Simulation summary

WC run on Mg2CoZnCu2 [C2/m] (remark: doubtful: it includes the strain energy of another functional's geometry) finished: mixing energy relative to Mg2CoZn3 and Mg2CoCu3 in the R-3m structure = -29.62 meV atom⁻¹